[r2SCAN+rVV10 and PBEsol+U] ZnMnGa4Se8 (C2): maximum thickness-shear electromechanical coupling coefficient k² = 0.3 %, maximum clamped-film piezoelectric constant e31,f = 0.11 C m⁻², maximum piezoelectric energy-harvesting figure of merit (FOM) = 0.12 GPa
[r2SCAN meta-GGA] NbO2F (Cc): average second-order on-site IFC of Nb atoms = 532 N/m, average second-order on-site IFC of O atoms = 236 N/m, average second-order on-site IFC of F atoms = 101 N/m
[r2SCAN meta-GGA] DyOF (R-3m), at 300 K: median free path of the heat carriers = 23 nm, median speed of heat-carrying phonons = 2.8 km s⁻¹, median relaxation time of heat-carrying phonons = 8.4 ps
[r2SCAN+rVV10] defect chalcopyrite ZnIn2Se4, at 300 K: cubic force at classical thermal amplitudes (% of harmonic) = 19, 100 × τ_4ph⁻¹/τ_total⁻¹ for heat-carrying modes = 10, percentage contribution of tunneling to thermal conductivity = 1
[r2SCAN meta-GGA] Sr10MgRu4O20 (I4/m): average second-order on-site IFC of Sr atoms = 108 N/m, average second-order on-site IFC of Mg atoms = 198 N/m, average second-order on-site IFC of Ru atoms = 562 N/m, average second-order on-site IFC of O atoms = 170 N/m
[r2SCAN meta-GGA] half-Heusler NbRuSb (F-43m), Nb 3d core level, reference: niobium, in space group 229: electron binding energy with the valence band edge Ev taken as zero = 203.51 eV, core-level shift (CLS) = 1.21 eV, initial-state core-level shift = 0.99 eV, final-state relaxation component of ΔBE = 0.22 eV
[r2SCAN with spin–orbit coupling] K4PbF6 (R-3c), holes (remark: The holes are so heavy that they may hop rather than move in bands, which the calculation assumes): largest ratio of power factor to scattering time at 300 K = 8.7 ×10¹⁰ W/(m K² s), largest ratio of power factor to scattering time at 600 K = 9.1 ×10¹⁰ W/(m K² s), largest ratio of power factor to scattering time at 900 K = 7.7 ×10¹⁰ W/(m K² s)
[r2SCAN with spin–orbit coupling] Bi6Ti3TeO18 (P1), free holes (remark: The holes are so heavy that they may hop rather than move in bands, which the calculation assumes): S at carrier concentration 1e+18 cm⁻³ and T = 600 K = 793 μV/K, S at carrier concentration 1e+19 cm⁻³ and T = 600 K = 595 μV/K, S at carrier concentration 1e+20 cm⁻³ and T = 600 K = 396 μV/K, S at carrier concentration 1e+21 cm⁻³ and T = 600 K = 195 μV/K
[r2SCAN meta-GGA] Gd3YO6 (R-3): 1D u_rms(Gd) at 0 K = 0.030 angstrom, 1D u_rms(Y) at 0 K = 0.034 angstrom, 1D u_rms(O) at 0 K = 0.056 angstrom
[r2SCAN with spin–orbit coupling] SnP4 (P21/c) (remark: The undoped crystal's own electrons and holes change the coefficient by 10 μV/K or more up to 10²⁰ per cm³ at 300 K, up to 10²⁰ at 600 K and up to 10²¹ at 900 K, and the second set's often at heavier doping and lower temperature too. Those values, of which some even have their sign reversed, hang on the overlap, and on giving electrons and holes the same relaxation time. r2SCAN can close a real gap. HSE06 gives these bands no gap): σ/τ (undoped, best-conducting axis, 300 K) = 57 ×10¹⁸ per Ω m s, σ/τ (undoped, best-conducting axis, 600 K) = 71 ×10¹⁸ per Ω m s, σ/τ (undoped, best-conducting axis, 900 K) = 89 ×10¹⁸ per Ω m s, undoped σ/τ along the second-best conducting axis at 300 K = 37 ×10¹⁸ per Ω m s, undoped σ/τ along the second-best conducting axis at 600 K = 43 ×10¹⁸ per Ω m s, undoped σ/τ along the second-best conducting axis at 900 K = 50 ×10¹⁸ per Ω m s
[r2SCAN+U+rVV10] TlMo2O2Cl7 (Pmmn): 1D u_rms(Tl) at 298 K = 0.205 angstrom, 1D u_rms(Mo) at 298 K = 0.131 angstrom, 1D u_rms(O) at 298 K = 0.172 angstrom, 1D u_rms(Cl) at 298 K = 0.162 angstrom
[r2SCAN and r2SCAN+rVV10] Sn(NH2)2F2 (C2/m): static relative permittivity = 6.1